Calculated properties

compound  symmetry  case  functional  remark  result  measured
cubic Zr2SrBaO6  Fm-3m, no. 225  -  RPBE  doubtful: it includes the strain energy of another functional's geometry  ΔEf -3.07 eV atom⁻¹  -
hcp rhenium  P63/mmc, no. 194  -  DFT-PBE  doubtful  average band velocity magnitude at EF 4.999 10⁵ m/s  -
hexagonal AlNbTiC  P-6m2, no. 187  (0001) biaxial strain, ε∥ = +0.5%  DFT (r2SCAN)  -  D(E) averaged from about 0.4 eV below to about 0.4 eV above EF 0.326 states/eV per atom  -
monoclinic magnesium titanate  C2/m, no. 12  N on the O site (N_O) (3-fold site), 1 out of 18  MACE-MPA-0+D3(BJ) (machine-learned potential)  -  substitution energy 5.10 eV  -
InBi  P4/nmm  (100) surface, 14.7 Å film  WC  doubtful  D(E) averaged from about 0.2 eV below to about 0.2 eV above EF 0.522 states/eV per atom  -
rock-salt lead sulfide  -  (001) face, 14.6 Å thick film  DFT-PBE  doubtful: it includes the strain energy of another functional's geometry  specific surface energy 0.17 J m-2  -
monoclinic Sn4Ge3Si5  Cm, no. 8  neutral Ge vacancy (V_Ge) (next to 3 Si and 1 Sn), 36-atom simulation cell  PBE0  doubtful: the step to a band edge, which was taken from another method's bands, may not hold here  computed occupied-unoccupied gap 0.000 eV  -
tetragonal BiAgKCsI4Br2  I-4m2, no. 119  -  PET-OMAD-S (machine-learned potential)  doubtful: the cell and its end members may not have kept one structure  E_mix (ref. CsKAgBiBr6 and CsKAgBiI6, both F-43m) 2.297 meV/atom  -
monoclinic ordered P2Se2.5S0.5  Cm, no. 8  -  PBE+D3(BJ)  -  avg. distance from Se to its 3 NNs 2.495 Å; avg. distance from S to its 3 NNs 2.376 Å  -
trigonal Pt3Zr2S3Se7  P3m1, no. 156  -  r2SCAN+rVV10  -  D(E) averaged from about 0.4 eV below to about 0.4 eV above EF 0.112 states/eV per atom  -
cubic magnesium oxide  Fm-3m, no. 225  (001) face, 12.6 Å thick film  PBE+D3  -  ionization potential 5.07 eV  MgO (Fm-3m): ionisation energy = 9.1 eV (UPS)
tetragonal ordered ZnSe0.5Te0.5  P-4m2, no. 115  neutral Se vacancy (V_Se), 32-site supercell, all Δμ = 0 relative to the elemental phases  PBEsol+D3(BJ)  doubtful: it includes the strain energy of another functional's geometry  energy of formation 3.76 eV  -
tetragonal ordered Hf0.5Zr0.5O2  I-4m2, no. 119  (100) face, 8.0 Å thick film  SevenNet-l3i5 (machine-learned potential)  -  specific surface energy 0.89 J m-2  -
trigonal SnSi5C6  P3m1, no. 156  Ga on the Si site (Ga_Si) (site 3 of 5), 5% Ga doping  PBE+D3(BJ)  -  computed largest Eg near the Fermi energy 0.782 eV; computed occupied-unoccupied gap 0.000 eV  -
cubic Al2RhLi  Fm-3m, no. 225  -  BLYP  -  D(E) averaged from about 0.4 eV below to about 0.4 eV above EF 0.371 states/eV per atom  -
monoclinic zirconium trialuminide  C2/m, no. 12  Ta on the Zr site (Ta_Zr), 1 out of 8  DFT-PBEsol  -  D(E) averaged from about 0.4 eV below to about 0.4 eV above EF 0.278 states/eV per atom  -
rhombohedral manganese(II) oxide  R-3m, no. 166  Cl on the O site (Cl_O), 1 out of 14  DFT-PBE  -  lattice parameter along the a axis 3.220 Å; c-axis length 7.543 Å; average bond length at the dopant site (6 nearest neighbors) 2.523 Å; relative variation of the volume per atom 3.748 %  -
triclinic GaAlSc8N10  P-1, no. 2  -  DFT-PBE  -  avg. distance from Ga to its 6 NNs 2.220 Å  -
orthorhombic SnInMg2  Cmmm, no. 65  -  DFT-PBE  -  V/N 23.9 Å³ per atom  -
monoclinic CdMg5O6  C2/m, no. 12  neutral O vacancy (V_O) (next to 6 Mg), 36-atom simulation cell  DFT-PBE  -  computed largest Eg near the Fermi energy 1.566 eV; computed occupied-unoccupied gap 1.025 eV  -
AgInGe2O6  R-3  (11-20) surface, 7.8 Å film  AM05  doubtful: it includes the strain energy of another functional's geometry  specific surface energy 0.61 J m-2  -
hexagonal IrMn3  P63/mmc, no. 194  (10-10) face, 4.5 Å thick film  WC  doubtful: it includes the strain energy of another functional's geometry  specific surface energy 3.16 J m-2  -
monoclinic BiSbTe3  P21/m, no. 11  two-dimensional crystal, 2-layer-thick film  HSE06@PBE  -  computed lowest direct bandgap 0.743 eV  -
monoclinic ZnMg2Si2  P2/c, no. 13  (001) face, 16.7 Å thick film  PBE+D4  -  workfunction 3.67 eV  -
tetragonal Pd4Se  P-421c, no. 114  (001) face, 5.6 Å thick film  DFT-PBE  -  workfunction 4.87 eV  -
tetragonal Mo2W2Ta  I4/mmm, no. 139  (110) face, 4.5 Å thick film  DFT-PBE  -  workfunction 4.49 eV  -
tetragonal titanium diantimonide  I4/mcm, no. 140  (101) face, 8.7 Å thick film  DFT (LDA)  -  workfunction 4.23 eV  -
TaNbW2Se8  Pmm2  neutral Nb-on-W antisite (site 2 of 2), 24-atom cell, from the pure elements  rev-vdW-DF2  -  energy of formation -0.99 eV  -
pyrite palladium diselenide  -  (010) face, 6.3 Å thick film  DFT-PBEsol  -  D(E) averaged from about 0.2 eV below to about 0.2 eV above EF 0.264 states/eV per atom  -
tetragonal NiMo  P4/nmm, no. 129  -  EAM (force field)  doubtful: it relaxed to a cell whose proportions differ from the given one's by over 8%  lowest ω_opt(Γ) (< 0 if imaginary) 147.1 cm⁻¹  -
tetragonal Y6GaC2Pb  P4/mmm, no. 123  -  DFT (LDA)  -  D(E) averaged from about 0.4 eV below to about 0.4 eV above EF 0.298 states/eV per atom  -
triclinic In4Al2As5P  P1, no. 1  -  PET-OMat-S (machine-learned potential)  -  G_VRH 30.50 GPa; Young's modulus (Voigt–Reuss–Hill average) 77.36 GPa; highest Γ-point phonon frequency of the simulation cell 381.8 cm⁻¹; E_mix (ref. In6As5P and Al6As5P, both Cm) 4.977 meV/atom; Poisson's ratio (Voigt–Reuss–Hill average) 0.268; empirical-model Hv 4.606 GPa  -